Formula	Case	Functional	Remark	Activation energy from the adsorbed state [eV]	Overall energy barrier including desorption (largest rise from any state to a later one) [eV]
dried amorphous SiO2, with strained, exposed Si and 1.4 free OH per nm²	reaction O-H* + SiMe3(NMe2) → O-SiMe3* + HNMe2 (first ligand exchange), 1.45 nm² slab cell	RPBE//r2SCAN+rVV10	r2SCAN+rVV10 missed its lab check on barriers; a more strongly bound state lies off this path; one patch of a glass that a learned potential made	0.55	0.76